[SCAN+rVV10] AsTeU (100) surface in P4/nmm, #129, 6.1 Å thick film: largest spin moment on one atom = 2.650 μB
[HSE06 hybrid DFT] CrCsTe2 in C2/m, #12: largest spin moment on one atom = 3.439 μB
[HISS] lacunar spinel AlMo4S8 in F-43m, #216: largest spin moment on one atom = 0.215 μB
[PBEsol+SOC] CoSc in Pm-3m, #221 (remark: doubtful: the moment doesn't fit the electron count, so bands are partly filled on this k-mesh): largest spin moment on one atom = 0.277 μB, largest orbital moment on one atom, in size = 0.012 μB